Simulation summary

With DFT-HSE06, we obtain for Pb3Ge3S2Se4 in P-3m1, No. 164 a calculated smallest direct gap of 0.456 eV and a hole mass (harmonic mean over directions) of 0.097 m_e.

With M06-HF, we obtain for LiAl2TaO6 in R-3, No. 148 a calculated smallest direct gap of 13.22 eV.

Calculations on In5GaP5As in P3m1 with r2SCANh yield a calculated smallest direct gap of 1.069 eV.

With DD-r2SCANH, we obtain for GeO2 in C2/m, No. 12 a calculated smallest direct gap of 9.024 eV. Measurements on GeO2 (rutile, P42/mnm) find a band gap of 4.68 eV.